Computed values

Q: What does DD-r2SCAN + one-dimensional multiphonon theory with HSE06 coupling give for a B interstitial in monoclinic HfO2 (net spin 0 μB at charge -1 and 1 μB at charge -2) (remark: a lower electronic state was found; one charge is never the lowest (negative U); from an extrapolated curve; such values missed their lab check badly, and real capture can be far faster)?
A: The direct NMP electron capture cross section, 300 K, charge state -1 is 3.7e-17 cm².